Computed values

formula  theory  specific interfacial energy [J/m²]
Cu/GaP (110) Schottky junction  r2SCAN  1.10
SrGe/Si (111) Schottky junction  r2SCAN  0.301
Zr₅Si₃/CdSe (0001) Schottky junction  r2SCAN  -0.778
TaSi₂/Si (111) Schottky junction  r2SCAN  1.82
ZrSi₂/BeTe (001) Schottky junction  r2SCAN  0.250
Lu/InAlAs₂ (001) Schottky junction  r2SCAN  -2.62
Ir/InAs (110) Schottky junction  r2SCAN  1.09
Er/InAs (001) Schottky junction  r2SCAN  -2.44
Cd on CdSe(000-1)  r2SCAN  0.302
In on AlAs(110)  r2SCAN  0.384
K/BeTe (001) Schottky junction  r2SCAN  -1.79
Au/AlP (110) Schottky junction  r2SCAN  0.665
Zr₅Si₃/Ga₂AsSb (110) Schottky junction  r2SCAN  0.174
ZrSi₂/ZnS (001) Schottky junction  r2SCAN  -0.279
ErSi/BP (110) Schottky junction  r2SCAN  0.0164
Ta/BeTe (001) Schottky junction  r2SCAN  1.14
In on InP(001)  r2SCAN  0.388
PtSi on CdSe(10-10)  r2SCAN  0.949
YAs/BeTe (001) Schottky junction  r2SCAN  0.350
Cu/Ga₂AsSb (110) Schottky junction  r2SCAN  0.963
IrGe/InAs (110) Schottky junction  r2SCAN  0.894
Sc₅Si₃/Si (001) Schottky junction  r2SCAN  0.861
AuGa2 on BP(001)  r2SCAN  0.988
Tl/InAs (110) Schottky junction  r2SCAN  0.525
ZrSi/Si (001) Schottky junction  r2SCAN  1.62
Ag on CdSe(000-1)  r2SCAN  0.552
Ag/Cd₂SeTe (110) Schottky junction  r2SCAN  0.679
YSi on InAlP2(110)  r2SCAN  -0.679
Eu/CdSe (0001) Schottky junction  r2SCAN  -3.94
NiGa/CdSe (101̄0) Schottky junction  r2SCAN  0.957
CoSi₂/InGaP₂ (110) Schottky junction  r2SCAN  1.43
Bi on Ge(111)  r2SCAN  0.362